{"formula": "C₇H₆P₂", "sg": "#4", "xc": "rVV10", "mean electron effective mass [m_e]": 2.17}
{"formula": "SbB₃N₄", "sg": "#8", "xc": "HLE17", "remark": "doubtful: the gap is so narrow that the bands may be inverted", "mean electron effective mass [m_e]": 0.65}
{"formula": "Sc₂S₂Te", "sg": "#139", "xc": "r²SCAN-L", "remark": "doubtful", "mean electron effective mass [m_e]": 0.30}
{"formula": "Cs2PbF2I4", "sg": "I4/mmm", "xc": "DFT-r2SCAN", "mean electron effective mass [m_e]": 0.44}
{"formula": "C₈H₄Cr₂Te₈P₂", "sg": "#64", "xc": "rVV10", "remark": "doubtful", "mean electron effective mass [m_e]": 0.59}
{"formula": "Al5PSb4", "sg": "I-4", "xc": "optB88-vdW", "remark": "doubtful", "mean electron effective mass [m_e]": 0.35}
{"formula": "C₁₈H₄F₄N₄Se₄", "sg": "#2", "case": "same cell size and shape as C₁₈H₄F₄N₄S₄", "xc": "HSE06+D3", "remark": "doubtful", "mean electron effective mass [m_e]": 1.94}
{"formula": "LuCoGaO4", "sg": "Cm", "case": "at 12 GPa", "xc": "DFT-PBEsol", "remark": "doubtful", "mean electron effective mass [m_e]": 3.51}